First-principles data

InLaN (P4/nmm); rMS-RPBEl (remark: doubtful); N(E) within ~0.2 eV of EF 0.715 states/eV per atom
S2Se4Ti3 (P3m1), -0.5% (0001) biaxial strain; r2SCAN+D3(BJ); N(E) within ~0.2 eV of EF 0.207 states/eV per atom; strain energy per atom 0.525 meV per atom; mean in-plane normal stress in the tension-positive convention -0.732 GPa
tantalum diselenide (TaSe2) (R-3m), under uniaxial strain of -0.75% in the [11-20] direction; HSE06+D3(BJ); N(E) within ~0.2 eV of EF 0.405 states/eV per atom; ⟨vF⟩ 6.639 10⁵ m/s; strain energy per atom 0.521 meV per atom; stress along the uniaxial loading direction (positive for tension) -1.087 GPa
T′-lanthanum cuprate (I4/mmm), under biaxial strain of -2.25% in the (100) plane, other dimensions fixed; GGA-PBEsol; N(E) within ~0.2 eV of EF 0.148 states/eV per atom; strain energy per atom 14.22 meV per atom; mean in-plane normal stress in the tension-positive convention -7.674 GPa
CrF6Pb (R-3), constrained to the CaCrF6 lattice; vdW-DF-C09; N(E) within ~0.2 eV of EF 0.867 states/eV per atom; near-EF spin polarization 100 %; largest local magnetic moment (spin contribution) 1.847 Bohr magnetons
AlC2Ta (P4/mmm); r²SCAN; N(E) within ~0.2 eV of EF 0.198 states/eV per atom; ⟨vF⟩ 5.345 10⁵ m/s
Si6TiV2 (C222), constrained to the TiNb2Si6 lattice; HSE; N(E) within ~0.2 eV of EF 0.256 states/eV per atom
STeV (P3m1); LDA; N(E) within ~0.2 eV of EF 1.021 states/eV per atom; largest local magnetic moment (spin contribution) 0.012 Bohr magnetons
TaRuIrCu (Pmmm); SOGGA; N(E) within ~0.2 eV of EF 0.882 states/eV per atom; ⟨vF⟩ 2.852 10⁵ m/s
Y6Al2C (Fm-3m), on the lattice of Y6Al2O; HSEsol (remark: doubtful: the average over energy may be far from the value at the Fermi level itself, and can even change the other way); N(E) within ~0.2 eV of EF 0.537 states/eV per atom
InMgZn (P-62m), constrained to the MgZnAl lattice; LDA; N(E) within ~0.2 eV of EF 0.328 states/eV per atom
CuIn2Ir (Pmmm); BLYP; N(E) within ~0.2 eV of EF 0.359 states/eV per atom; ⟨vF⟩ 6.593 10⁵ m/s